Computed values

NbS in P-3m1, cadmium-for-niobium substitution (CdNb), substitution level 1/18 / PET-MAD-S 1.6 (machine-learned potential) / substitutional energy 1.71 eV
CV2 in P-3m1, antimony-for-vanadium substitution (Sb_V), substitution level 1/18 / HSE06 (remark: doubtful: it includes the strain energy of another functional's geometry) / substitutional energy 3.82 eV
AuIr2Zn3 in P4/mmm, magnesium-for-zinc substitution (MgZn) (next to 4 Au, 4 Ir and 6 Zn), substitution level 1/12 / PBEsol / substitutional energy -0.47 eV
In3Np in Pm-3m, zirconium-for-neptunium substitution (ZrNp), substitution level 1/8 / SevenNet-l3i5 (machine-learned potential) / substitutional energy -0.79 eV
A15 PdV3 in Pm-3n, molybdenum-for-vanadium substitution (Mo_V), substitution level 1/24 / r²SCAN+SOC (remark: doubtful: it includes the strain energy of another functional's geometry) / substitutional energy 0.36 eV
Co4Mg3Si4 in I-43m, cadmium-for-magnesium substitution (CdMg), substitution level 1/12 / optB88-vdW (remark: doubtful: it includes the strain energy of another functional's geometry) / substitutional energy 0.92 eV
β1-Ni3Si, palladium-for-nickel substitution (PdNi), substitution level 1/24 / HSE06 (remark: doubtful: it includes the strain energy of another functional's geometry) / substitutional energy 0.19 eV
majindeite (Mg2Mo3O8), cadmium-for-molybdenum substitution (CdMo), substitution level 1/6 / WC (remark: doubtful: it includes the strain energy of another functional's geometry) / substitutional energy 3.59 eV
AuNbZr6 in C2/m, gallium-for-gold substitution (GaAu), substitution level 1/4 / BEEF-vdW (remark: doubtful: it includes the strain energy of another functional's geometry) / substitutional energy -0.34 eV
Te2O3F2 in P-1, P substituting for O (site 3 of 3), 1 in 12 / PBEsol (remark: doubtful: it includes the strain energy of another functional's geometry) / substitutional energy 4.18 eV
Pb6STe5 in P-3m1, antimony-for-lead substitution (SbPb) (site 2 of 3), substitution level 1/24 / HSE06 (remark: doubtful: it includes the strain energy of another functional's geometry) / substitutional energy 1.64 eV
Nb3S4 in P6_3/m, copper-for-niobium substitution (CuNb), substitution level 1/12 / PBEsol / substitutional energy 2.51 eV
kesterite Cu2S4SnZn, lead-for-zinc substitution (PbZn), substitution level 1/4 / PBEsol / substitutional energy 1.78 eV
Ga2MgNb in P4/mmm, aluminum-for-magnesium substitution (AlMg), substitution level 1/8 / PET-OMat-S (machine-learned potential) / substitutional energy -0.04 eV
Mo7Nb in R-3m, scandium-for-niobium substitution (ScNb), substitution level 1/4 / HSE06 / substitutional energy 0.70 eV
chalcopyrite CuInSe2 in I-42d, S substituting for Se, 1 in 16 / r²SCAN+D3(BJ) (remark: doubtful: it includes the strain energy of another functional's geometry) / substitutional energy -0.28 eV
In6P2AsSb3 in Pm, Te substituting for Sb (site 3 of 3), 1 in 6 / HSE06 (remark: doubtful: it includes the strain energy of another functional's geometry) / substitutional energy 0.16 eV
wurtz-stannite Cu2HgS4Si, ruthenium-for-silicon substitution (RuSi), substitution level 1/4 / r²SCAN+D3(BJ)-ATM / substitutional energy 1.89 eV
K3O9ScTa2 in P-3m1, zirconium-for-tantalum substitution (ZrTa), substitution level 1/6 / PBEsol / substitutional energy 1.65 eV
Al2As3In in Cc, germanium-for-indium substitution (GeIn), substitution level 1/8 / PET-OMat-S (machine-learned potential) / substitutional energy 0.81 eV
orthorhombic LaO4Ta, yttrium-for-tantalum substitution (YTa), substitution level 1/4 / PET-OMat-S (machine-learned potential) / substitutional energy 2.84 eV
TiNiAl2 in P3m1, Au substituting for Ni, 1 in 9 / OFR2 (remark: doubtful: it includes the strain energy of another functional's geometry) / substitutional energy 0.27 eV
Cd5Se3Te4Zn2 in P1, magnesium-for-cadmium substitution (MgCd) (site 5 of 5), substitution level 1/10 / PBEsol / substitutional energy -1.07 eV
Cd5S2Te4Zn in P1, iodine-for-tellurium substitution (ITe) (site 3 of 4), substitution level 1/8 / PET-OMat-S (machine-learned potential) / substitutional energy 0.22 eV